Calculations on the transition state of the gas-phase ligand exchange RuHCl3 + SiH4 → RuH2Cl2 + SiH3Cl (singlet path) with ωB97X-D3(BJ) (remark: spin-contaminated) yield a magnitude of the net spin population on the first reactant's atoms of 0.01.